tetragonal intermetallic NiCu2Hg [P4/mmm]
functional: DFT-LDA
heat of formation: 0.06 eV atom⁻¹

AgCuAl [F-43m]
functional: PET-OMat-S (machine-learned potential)
remark: without LO-TO splitting
maximum zone-center phonon frequency (no LO-TO splitting): 225 1/cm